Simulation summary

Ti2Nb4Ni9 [P-1] / HSE06 hybrid DFT / calculated band gap E_g 0.0 eV
ordered LuTe0.5S0.5 [P6_3/mmc] / DFT-LDA / calculated band gap E_g 0.0 eV
SrMg2InGe [I4mm] / BEEF-vdW / calculated band gap E_g 0.0 eV
K2MgCl2I2 [I4/mmm], at 0.5 GPa / MN12-SX / calculated band gap E_g 4.9 eV